Simulation summary

cubic GaCu2Mn [Fm-3m]; BEEF-vdW (remark: doubtful: it includes the strain energy of another functional's geometry); energy of formation: -0.02 eV/atom
Fe2Pt4Ni3 [C2/m]; r2SCAN+rVV10; density of states within about 0.4 eV of the Fermi level: 0.762 states/eV per atom; spin polarisation near the Fermi level: -59.63 %; largest spin moment on one atom: 3.374 μB
trigonal NiPt3Co2 [P-3m1], (0001)-oriented surface, slab thickness = 12.9 Å; DFT (PBEsol) (remark: doubtful); spin polarisation near the Fermi level: -65.73 %
trigonal Ni2CoMo2Si4 [P-3m1]; DFT (PBEsol); density of states within about 0.2 eV of the Fermi level: 0.948 states/eV per atom; shear modulus (Hill average): 73.25 GPa; Young's modulus (Hill average): 195.2 GPa; elastic constant C11: 286.8 GPa; elastic constant C12: 128.0 GPa; elastic constant C13: 155.3 GPa
tetragonal NiCo2Ta [I-4m2], (100)-oriented surface, slab thickness = 5.4 Å; vdW-DF-cx; net moment: 0.41 μB/atom
orthorhombic LaBaNO [Pca21], neutral La vacancy (V_La), supercell of 32 atoms; HSE06 hybrid DFT; mean outward shift of the defect site's first shell of neighbours: 0.405 Å; largest shift of a host atom: 0.664 Å
Ti2SnN [P63/mmc], Pb substituting for Sn, 1 in 8; DFT-LDA (remark: doubtful: it includes the strain energy of another functional's geometry); substitution energy: 0.46 eV
orthorhombic CoFeB2 [Amm2], Mn-on-Fe substitution (Mn_Fe), on 1 of 6 sublattice sites; DFT (PBEsol); density of states within about 0.4 eV of the Fermi level: 0.733 states/eV per atom; spin polarisation near the Fermi level: -22.44 %; net spin moment of the cell: 5.37 μB; largest spin moment on one atom: 1.385 μB
Fe3PtNi4 [R-3m], neutral Fe-on-Pt antisite, 32-atom cell; r2SCAN meta-GGA; mean outward shift of the defect site's first shell of neighbours: -0.040 Å; largest shift of a host atom: 0.051 Å
Co3Pd2Ni3 [R3m]; PET-OMat-S (machine-learned potential); elastic constant C44: 69.19 GPa; Poisson's ratio (Hill average): 0.304; longitudinal speed of sound in a polycrystal: 5.531 km/s; transverse speed of sound in a polycrystal: 2.933 km/s; elastic Debye temperature: 424.9 K
hexagonal GaHf2N [P63/mmc], (10-10)-oriented surface, slab thickness = 8.3 Å; DFT (PBEsol); work function: 3.99 eV
monoclinic ZnSnS2 [Cm]; HSE06+D3; volume: 22.9 Å³/atom